{"compound": "(1 0 1)-oriented Fe5Co6Al surface", "space_group": "#71", "method": "r²SCAN", "workfunction [eV]": 4.37}
{"compound": "(1 1 1)-oriented BaSnSb2 surface", "space_group": "#140", "method": "r2SCAN+rVV10", "workfunction [eV]": 3.52}
{"compound": "Pt3Si", "space_group": "C2/m", "system": "(20-1) surface", "method": "r²SCAN", "workfunction [eV]": 5.45}
{"compound": "(0 1 3)-oriented NaIn2Ga surface", "space_group": "#62", "method": "r2SCAN+rVV10", "workfunction [eV]": 3.90}